When HCHO* dissociation to CH₂* + O* on PF₃/Mo(110) with 3.6 PF₃ species/nm² (1.12 nm² of surface per periodic cell) is calculated with RPBE//rev-vdW-DF2, the Ea from the adsorbed reactant is 0.40 eV, the reverse activation barrier from the separately adsorbed products is 2.13 eV and the ΔEa,app (covered − clean), with gas-phase reference states is -0.04 eV.
When CH₃NH(ads) → CH₃N(ads) + H(ads) on Al/Cu-terminated η2-CuAl(001) in the b < c < a axis setting is calculated with r2SCAN+rVV10//rev-vdW-DF2 (remark: the same calculation in rev-vdW-DF2 missed its lab check), the Ea from the adsorbed reactant is 1.61 eV.
We ran RPBE//rev-vdW-DF2 on the dissociation of SiH₄* into SiH₃* and H* on the Si-terminated Mo₃Si(110) surface precovered with 8.9 Si atoms/nm² (1.35 nm² of surface per periodic cell) (remark: the reactant is unbound in this method, so this means little) and found that its Ea from the adsorbed reactant is 0.52 eV.
When the reaction Cu(Me-amd)* → Cu* + Me-amd* on Al-terminated θ-CuAl2(001) (Me-amd: N,N'-dimethylacetamidinate) is calculated with r2SCAN+rVV10//rev-vdW-DF2 (remark: the same calculation in rev-vdW-DF2 missed its lab check; the saddle has no imaginary mode on a rigid slab), the Ea from the adsorbed reactant is 0.35 eV and the apparent activation energy relative to the gas-phase reactant is -4.48 eV.
We ran rev-vdW-DF2 on the reaction Ti(C6H6)2* → Ti(cyclo[CCHCHCHCHCH])(C6H6)* + H* on Si-terminated C54-TiSi2(111) precovered with 5.5 I per nm² (1.82 nm² of surface per periodic cell) (remark: this method missed its lab check on clean surfaces' barriers; the barrier may be too low, as DFT didn't follow the whole path) and found that its Ea from the adsorbed reactant is 0.88 eV.
We ran r2SCAN+rVV10//rev-vdW-DF2 on the dissociation of adsorbed Si₃H₈ into adsorbed SiH₃SiHSiH₃ and H on Mo/Si-terminated tetragonal MoSi₂(110) (remark: the same calculation in rev-vdW-DF2 missed its lab check; an adsorbate has partly split; it probably has a faster way to split) and found that its Ea from the adsorbed reactant is 0.23 eV.
When the reaction Ru(Me-amd)2(CO)2* → Ru(Me-amd)2(CO)* + CO* on Ru(0001) precovered with 4.4 C2H5 per nm² (1.59 nm² cell, Me-amd: N,N'-dimethylacetamidinate) is calculated with RPBE//rev-vdW-DF2 (remark: the layer rearranges into a higher form than its reference, and a lower one may exist; the barrier may be too high, as the path starts above the reactants' lowest state; the search may have missed a lower arrangement of the layer; the reactant is unbound in this method, so this means little), the Ea from the adsorbed reactant is 0.45 eV.
When the reaction SiH2I2* → SiHI2* + H* on Ni/Si-terminated NiSi(111) precovered with 0.6 iPr-dad per nm² (1.54 nm² cell, iPr-dad: 1,4-diisopropyl-1,4-diazabutadiene) is calculated with r2SCAN+rVV10//rev-vdW-DF2 (remark: the same calculation in rev-vdW-DF2 missed its lab check on clean surfaces' barriers; an adsorbed state may be short-lived; a lower path, on which other bonds change too, may exist; further bonds break past the saddle), the Ea from the adsorbed reactant is 1.37 eV.
When the elementary step CH₃C(C)NH* + * → CH₃CNH* + C* on Pt(111) is calculated with RPBE//rev-vdW-DF2, the Ea from the adsorbed reactant is 1.13 eV.
When cleavage of hydrogen from surface-bound CH₃CH(CH₃)NCHCH₃, with CH₃CH(CH₃)NCCH₃ and H both staying adsorbed, on NiAl(100) terminated by aluminum is calculated with RPBE//rev-vdW-DF2, the Ea from the adsorbed reactant is 0.42 eV and the apparent activation energy relative to the gas-phase reactant is -0.69 eV.
We ran r2SCAN+rVV10//rev-vdW-DF2 on the reaction CN* → C* + N* on Si-terminated HfSi(210) (axes b < c < a) (remark: the same calculation in rev-vdW-DF2 missed its lab check; the surface itself rearranges) and found that its Ea from the adsorbed reactant is 0.99 eV.
When the reaction CH3NC(CH3)NCH2* → CH3NC(CH3)NCH* + H* on Co/Si-terminated CoSi2(110) is calculated with rev-vdW-DF2 (remark: this method missed its lab check), the Ea from the adsorbed reactant is 0.90 eV and the apparent activation energy relative to the gas-phase reactant is -2.47 eV.